DFT results

At the DD-r2SCAN level, a substitutional hafnium impurity at the silicon site paired with a substitutional hafnium impurity at the silicon site in α-quartz SiO2 [P3221] (lowest-energy structure taken separately for each charge) (remark: the pair may not be bound; depends on the cell's size; not checked against measurements) shows a d(ET − EV)/dp, +1/0 level of 137 meV/GPa and a pressure coefficient of the depth of the (+1/0) charge transition level below the conduction band edge of -8 meV/GPa.
At the HSE06 level, a substitutional fluorine impurity at the oxygen site paired with a substitutional fluorine impurity at the oxygen site in hexagonal GeO2 (lowest-energy structure taken separately for each charge) (remark: the pair may not be bound; energies and stresses disagree on it; its two charges lie on unlike sites or axes; not checked against measurements) shows a d(ET − EV)/dp, +2/0 level of 29 meV/GPa and a pressure coefficient of the depth of the (+2/0) charge transition level below the conduction band edge of 27 meV/GPa.